{"compound": "hexagonal SnZnCd", "space_group": "P-6m2", "system": "8 GPa", "method": "LDA", "average DOS within approximately ±0.2 eV of the Fermi level [states/eV per atom]": 0.379}
{"compound": "orthorhombic Ni9Fe2Mn", "space_group": "Cmmm", "system": "biaxially strained by +1.6% in the (001) plane", "method": "PBEsol", "volume per atom [A^3/atom]": 10.8}
{"compound": "4H-ZnS", "space_group": "P63mc", "system": "P63mc configuration 2 prior to optimization", "measured": "band gap 3.85 eV (4H)", "method": "HSE06@PBE", "calculated minimum direct energy gap [eV]": 3.197}
{"compound": "monoclinic GeSi5N8", "space_group": "Pm", "system": "biaxially strained by -3% in the (001) plane", "method": "PET-MAD-S 1.6 (machine-learned potential)", "volume per atom [A^3/atom]": 10.3}
{"compound": "tetragonal HgCd4S5", "space_group": "I-4", "method": "PBE", "volume per atom [A^3/atom]": 26.6}
{"compound": "trigonal AlGa3As4", "space_group": "P3m1", "system": "[0001] axis strained uniaxially by -0.75%", "method": "PBE", "E(ε) − E(0) [meV atom⁻¹]": 0.565, "applied uniaxial stress (σ > 0 for tension) [GPa]": -1.006}
{"compound": "trigonal Zn3MgS2Se2", "space_group": "P3m1", "method": "LDA", "calculated band gap [eV]": 1.36}
{"compound": "hexagonal MoSc2N2O2", "space_group": "P-6m2", "system": "2.5 GPa", "method": "PBE+U", "remark": "doubtful", "near-EF spin polarization [%]": -5.68}